AlMe2Cl adsorbed on fluorinated α-Al2O3(0001), with 15.3 bridging F per nm², coverage 0.73 per nm², intact | RPBE-D3//r2SCAN+rVV10 (remark: not checked against measurements; counts from the monomer, though the vapour can be largely dimers) | energy of adsorption, negative when adsorption is favorable: -0.38 eV
AlHMe2 adsorbed on α-quartz SiO2(0001) with 9.7 geminal silanols per nm², molecular adsorption, coverage 0.70 nm⁻² | RPBE-D3//r2SCAN+rVV10 (remark: the same calculation in r2SCAN+rVV10 missed its lab check; counts from the monomer, though the vapour can be largely dimers) | energy of adsorption, negative when adsorption is favorable: -0.91 eV
SiCl4 adsorbed on Si-terminated IrSi(011) (axes b < a < c) | r2SCAN+rVV10//rev-vdW-DF2 (remark: the same calculation in rev-vdW-DF2 missed its lab check) | Ead (negative = bound): -0.52 eV | formation energy (gas-phase references: HCl, SiH₄, H₂): -3.85 eV
CH3Br adsorbed on Si-terminated TaSi2(10-12) | r2SCAN+rVV10//rev-vdW-DF2 (remark: the same calculation in rev-vdW-DF2 missed its lab check) | Ead (negative = bound): -0.48 eV | formation energy (gas-phase references: CH₄, HBr, H₂): 0.36 eV
CO on a TiN(111) slab whose next N layer is fully exchanged for O, molecular adsorption, coverage 1.08 nm⁻² | RPA@PBEsol//r2SCAN+rVV10 (remark: not checked against measurements; an idealized termination) | energy of adsorption, negative when adsorption is favorable: -0.09 eV
SiMe4 adsorbed on Si0.5Ge0.5(100)-(2×1), with one Cl on each dimer atom, molecular adsorption, coverage 0.82 nm⁻² | HSE06-D3//r2SCAN+rVV10 (remark: not checked against measurements; one random arrangement of the alloy) | energy of adsorption, negative when adsorption is favorable: -0.33 eV
SiH₃Cl adsorbed on silicon (100)-(2×1) terminated with one H per dimer atom, molecular adsorption, coverage 0.85 nm⁻² | ωB97M-V//r2SCAN+rVV10 (remark: not checked against measurements) | energy of adsorption, negative when adsorption is favorable: -0.34 eV
C₂H₄ adsorbate on a bare m-HfO₂(-111) slab, molecular adsorption, coverage 0.76 nm⁻² | HSE06-D3//r2SCAN+rVV10 | energy of adsorption, negative when adsorption is favorable: -0.68 eV
Hf(OEt)4 adsorbed on β-Si3N4(0001) with 6.0 F and 6.0 NH per nm², molecular adsorption, coverage 0.67 nm⁻² | HSE06-D3//r2SCAN+rVV10 (remark: not checked against measurements; counts from the monomer, though the vapour can be largely dimers) | energy of adsorption, negative when adsorption is favorable: -1.06 eV
MoO₂ on the Si-precovered (16.9 atoms nm⁻²), Si-terminated tetragonal MoSi₂(112) surface, periodic surface cell of 1.24 square nanometres | RPBE//rev-vdW-DF2 (remark: the same calculation in rev-vdW-DF2 missed its lab check on clean surfaces; the surface itself rearranges; the layer rearranges into a lower form than its reference; the layer has a lower arrangement that the search missed) | Ead (negative = bound): -4.76 eV | weakening of adsorption relative to the clean surface (positive if weaker): 0.25 eV
CH₃CHO adsorbed on the Al/Rh-terminated RhAl(110) surface | rev-vdW-DF2 (remark: this method missed its lab check) | Ead (negative = bound): -1.04 eV | formation energy (gas-phase references: CH₄, H₂O, H₂): 1.51 eV
chd adsorbed on Ru(0001) precovered with 9.8 O per nm², 1.02 nm² cell, chd: 1,3-cyclohexadiene | r2SCAN+rVV10//rev-vdW-DF2 (remark: the same calculation in rev-vdW-DF2 missed its lab check on clean surfaces; the layer rearranges into a higher form than its reference, and a lower one may exist) | Ead (negative = bound): -1.85 eV | weakening of adsorption relative to the clean surface (positive if weaker): 1.03 eV
benzotriazole adsorbed on bare Mo(110), molecular adsorption, coverage 0.89 nm⁻² | rev-vdW-DF2 (remark: the same calculation in r2SCAN+rVV10 missed its lab check) | energy of adsorption, negative when adsorption is favorable: -3.72 eV
SiI₄ adsorbate on Mo₅Si₃(110), Si-terminated | RPBE//rev-vdW-DF2 (remark: the same calculation in rev-vdW-DF2 missed its lab check) | Ead (negative = bound): -0.74 eV | formation energy (gas-phase references: HI, SiH₄, H₂): -3.06 eV
Rh(acac)(cod) adsorbed on Rh(111), acac: acetylacetonate, cod: 1,5-cyclooctadiene | RPBE//rev-vdW-DF2 (remark: the same calculation in rev-vdW-DF2 missed its lab check) | Ead (negative = bound): 0.50 eV | E_form using solid Rh and CH₄, H₂O and H₂ gases as references: 16.17 eV
cyclo[C(CH₂CH₃)(SiH₃)CHCHCHCH]* on Ni-terminated δ-Ni₂Si(100) (b < a < c setting) | RPBE//rev-vdW-DF2 (remark: the same calculation in rev-vdW-DF2 missed its lab check) | Ead (negative = bound): -1.44 eV | formation energy (gas-phase references: CH₄, SiH₄, H₂): 6.88 eV
AlMe3 adsorbed on bare hexagonal La2O3(0001), coverage 0.83 per nm², intact | HSE06-D3//r2SCAN+rVV10 (remark: not checked against measurements; counts from the monomer, though the vapour can be largely dimers) | energy of adsorption, negative when adsorption is favorable: -2.81 eV
AlH₃(N(CH₃)₃) adsorbate on the Al-terminated (100) surface of RuAl | optB88-vdW//rev-vdW-DF2 (remark: the same calculation in rev-vdW-DF2 missed its lab check) | Ead (negative = bound): -2.07 eV | E_form using solid Al and CH₄, NH₃ and H₂ gases as references: 0.31 eV
AlBr₂I adsorbate on Al₃Ti(110), Al-terminated | r2SCAN+rVV10//rev-vdW-DF2 (remark: the same calculation in rev-vdW-DF2 missed its lab check) | Ead (negative = bound): -2.34 eV | E_form using solid Al and HBr, HI and H₂ gases as references: -5.37 eV
SiMe4 adsorbed on bare amorphous InGaZnO4, molecular adsorption, coverage 0.86 nm⁻² | rev-vdW-DF2//r2SCAN+rVV10 (remark: not checked against measurements; one small patch, and a learned potential made the glass) | energy of adsorption, negative when adsorption is favorable: -0.62 eV
CO adsorbed on Ni/Si-terminated NiSi(111) precovered with 13.0 Si per nm², 1.16 nm² cell | RPBE//rev-vdW-DF2 (remark: the same calculation in rev-vdW-DF2 missed its lab check on clean surfaces) | Ead (negative = bound): 0.18 eV | weakening of adsorption relative to the clean surface (positive if weaker): 0.86 eV
hydroxylated wurtzite ZnO(0001) (5.6 bridging OH per nm²) with adsorbed NH₂, molecular adsorption, coverage 0.92 nm⁻² | HSE06-D3//r2SCAN+rVV10 (remark: not checked against measurements; the gap nearly closes, so it's sensitive to the cell and method; the slab has an unscreened polarization field) | energy of adsorption, negative when adsorption is favorable: -0.24 eV
MoF6 adsorbed on bare anatase TiO2(101), coverage 0.86 per nm², intact | RPBE-D3//r2SCAN+rVV10 (remark: not checked against measurements; at best metastable, as a reacted form is lower in r2SCAN+rVV10) | energy of adsorption, negative when adsorption is favorable: -0.05 eV
BCl₃ on Ge(100)-(2×1) where every dimer carries one OH on one atom and one H on the other, the OH always on the same side of the row, molecular adsorption, coverage 0.78 nm⁻² | r2SCAN+rVV10 (remark: not checked against measurements; at best metastable, as a reacted form is lower in r2SCAN+rVV10) | energy of adsorption, negative when adsorption is favorable: -1.45 eV